Calculated properties

According to r²SCAN+rVV10 shifted to the HSE06 gap, CsLuMnS$_3$ (#63) has a refractive index at 589 nm (along a) of 2.33, a refractive index at 589 nm (along b) of 2.14 and a refractive index at 589 nm (along c) of 2.36.